compound & symmetry & system & theory & calculated band gap [eV] \\
\hline
AgCu5Sn2 & Amm2 & - & GGA-PBEsol & 0.0 \\
Ni3Zn3Si & R-3m & - & r²SCAN & 0.0 \\
Hf3Fe2Ni & P4/mmm & +1% uniaxial strain along [100] & HSE & 0.0 \\
InSiO3 & P-31m & - & HSE & 3.3 \\